First-principles data

Formula & Space group & Theory & Result \\
\hline
double perovskite Cs2AgAsCl6 & Fm-3m & r2SCAN+rVV10 & E above hull 0.0 meV/atom; cohesive energy per atom 3.07 eV per atom; density ρ 3.97 g/cm^3 \\
Cu₂Au₈Sn & C2/m & r²SCAN & color coordinate L* 84; CIELAB a* 5; color parameter b* 7; metric chroma C*_ab 9 \\